First-principles data

Mn2AsBr (P3m1); TPSS; D(EF) 0.325 states/eV per atom; average band velocity magnitude at EF 1.344 10⁵ m/s; maximum local spin moment 3.777 μ_B